| Compound | Space group | Case | Method | Remark | ⁹¹Zr anisotropic hyperfine coupling constant b (A∥ = a + 2b) [MHz] |
|---|---|---|---|---|---|
| monoclinic ZrO2 | P21/c | C_O–N_O, charge +2, spin 1/2, on the O site with 3 Zr at a mean 2.09 Å and the O site with 3 Zr at a mean 2.09 Å, about C1 symmetry, nucleus: Zr with 5 O at 2.06 to 2.18 Å, 1 N at 2.28 Å and 1 C at 2.29 Å, 2.29 Å from the atom with the most spin | hybrid DFT (HSE06) | hardly checked against measurements for such a metal; the orbital term is left out, and may be large; the isotropic part lacks core polarization | -16.6 |